{"compound": "tetragonal Sc₅Sb₄S (100)", "space_group": "I4/mmm", "system": "8.1-Å-thick slab", "method": "HSEsol", "work function φ [eV]": 3.92}
{"compound": "tetragonal TiIrCoAl (110)", "space_group": "P4mm", "system": "10.6-Å-thick slab", "method": "GGA-PBEsol", "work function φ [eV]": 4.60}